{"compound": "Ca15FeS16", "space_group": "I4/mmm", "method": "r2SCAN meta-GGA", "volume [Å³/atom]": 23}